[VASP (PBEsol, Makov-Payne)] vacancy on a fourfold site next to Sn and Al in Y2O3 at a relative chemical potential Δμ(O) of −4 eV: thermodynamic trap depth for the first electron = 2.52 eV, vertical excitation energy of the first trapped electron to the conduction band edge = 3.83 eV
[our DFT code (LDA, charged gate)] CCH|Si1Ge4Si1|H at +0.5% strain with 4×10¹² holes per cm²: electric-field-induced band gap shift = -56 meV, gate voltage Vg = 0.987 V, capacitance-equivalent oxide thickness = 2.22 nm
[r²SCAN+rVV10] Pt2Bi3Sb (R-3): V/N = 25 A^3/atom
[DFT (PBEsol)] SrSm2S2F4 (C2/m) (remark: 4f levels left out): theoretical minimum direct band gap = 1.94 eV
[r²SCAN+rVV10] ZrBeSi (P63/mmc), (10-13) facet: surface energy σ = 2.5 J/m2
[optB86b-vdW] TlSn2F5 (P21/m): density ρ = 5.76 g/cm^3, decomposition energy ΔEd (compound minus competing phases) = 33 meV per atom
[DFT (r2SCAN)] NbCoP (Pnma): magnetic moment per atom = 0.3 μ_B/atom
[DFT (r2SCAN)] Pd3As (I-4): E_form = -0.4 eV/atom
[DFT (r2SCAN)] LuNi2B2C (I4/mmm): V/N = 10 A^3/atom
[r²SCAN+rVV10] Rb2TiF6 (P-3m1): V/N = 15 A^3/atom
[band alignment (HSE06, as a correction to r²SCAN+rVV10)] In2ZrBr6 (P4/mnc), (101) facet, against: TiO2: ΔEc vs rutile TiO2 (HSE06, most stable face) = 1.05 eV, energy barrier for hole transfer from rutile-phase TiO2 calculated with HSE06 = -1.59 eV, HSE06 minimum band offset relative to rutile TiO2 = -1.59 eV
[embedded-cluster CASCI(3,5) on r²SCAN orbitals] K2GeF6:Mn4+ (P = 6 GPa): ²E excitation energy = 1.800 eV, ΔE_Stokes of ⁴T_2 = 0.371 eV, emission energy Eem = 1.800 eV
[band alignment in G0W0 (on r²SCAN's bands)] Al2WO6 (P-31m), (0001) facet: quasiparticle ionisation energy (IE) from G_0W_0 = 9.88 eV, EA (G0W0, most stable surface) = 5.73 eV
[DFT (r2SCAN)] BiHg2Zr4N3 (P-3m1): E_form = -1.2 eV/atom
[DFT (r2SCAN)] Ni3ZnB2 (C2/m): E_form = -0.3 eV/atom
[DFT (r2SCAN)] K3PO4 (Pmmn): density ρ = 2.66 g/cm^3, decomposition energy ΔEd (compound minus competing phases) = 19 meV per atom, cohesive energy of the solid = 4.54 eV/atom; vs expt.: K3PO4 (Pnma): density = 2.61 g/cm³
[RPBE] TaFeP (Pnma), (210) facet: ΔE_N (RPBE) = -0.93 eV
[DFT (r2SCAN)] Lu2Zr3Pt3 (Ama2): magnetic moment per atom = 0.0 μ_B/atom
[r²SCAN+rVV10] Li2PbMoO6 (R3): magnetic moment per atom = 0.0 μ_B/atom
[DFT (r2SCAN)] ScPtZn (Pnma): V/N = 17 A^3/atom
[r²SCAN+rVV10, against HSE06's band edges] CsCu3S2 (P-3m1), H at an interstitial site: donor ionization energy = 2.07 eV, acceptor level above the VBM = 1.55 eV, deepest defect energy level (above the VBM or below the CBM, whichever is closer) = 1.05 eV
[RPBE] Rh/Ru(0001) surface (T = 170 °C, p = 100 Pa): lowest energy of exchange with the subsurface layer = 0.43 eV, activation barrier for the O + H reaction = 1.18 eV, ΔE‡(OH + H) = 0.83 eV
[DFT (PBE)] Cs3Cu4Se4 (C2/m), (001) facet: work function = 1.8 eV
[DFT (r2SCAN)] ZnHTe (P3m1): E_form = -0.3 eV/atom
[r²SCAN-D4] CH2Cl2 system under study: U_latt = 41.5 kJ/mol, density ρ = 1.78 g/cm^3
[hybrid DFT (HSE06)] β-HgCrO4: theoretical VBM–CBM gap = 2.7 eV
[r²SCAN+rVV10] YbPd2Pb (Fm-3m), (100) surface: surface energy σ = 1.5 J/m2
[VASP (PBE-D3)] ATO-framework SiO2 at T = 207 K and P = 6 bar, 10% Kr in Ar: selectivity factor = 31.9
[hybrid DFT (HSE06)] YBi2O4I (P4/mmm): theoretical VBM–CBM gap = 2.2 eV
[our DFT code (PBEsol)] Si: silicon with 1 C and 2 Si added, structure b6f20c: total energy change from the initial state = 0.99 eV
[DFT (r2SCAN)] DyBi3O6 (R-3): density ρ = 8.52 g/cm^3, decomposition energy ΔEd (compound minus competing phases) = 72 meV per atom
[r²SCAN+rVV10] ErLuCl6 (R-3) (remark: 4f moments left out): magnetic moment per atom = 0.0 μ_B/atom